* unsupported (001) nanosheet comprising 6 cationic layers of orthorhombic Pca21-HfO2, polar axis c, at -1.5% biaxial strain, bare, faces named by its polarization as cut: LDA on r²SCAN+rVV10 geometries (remark: not checked against measurements) energy of the bulk counterpart under the same strain above the strain-free bulk P21/c phase 49.7 meV per cation